Calculated properties

At the ωB97X-D3(BJ) level, the reactant complex of the gas-phase ligand exchange Rh(C2H4)2Cp + AlCl3 → Rh(C2H4)2Cl + AlCpCl2 (spin multiplicity 1) shows an Al–C separation for the bond created by the reaction of 2.92 Å and an Al-C MBO (bond formed on reaction) of 0.04.

At the ωB97X-D3(BJ) level, the silylation channel of the gas-phase Al(CH3)2Cl + SiH4 reaction leading to Al(SiH3)(CH3)Cl + CH4 shows a r(Al–C) of the reacting bond in the first reactant of 1.94 Å, a Mayer bond order of the first reactant's reacting aluminum–carbon bond of 1.10, a Hirshfeld charge q_Al in reactant 1 of 0.58 e, a R_H–Si (reacting bond in reactant 2) of 1.48 Å and a H–Si Mayer bond order in the second reactant (reacting bond) of 0.96.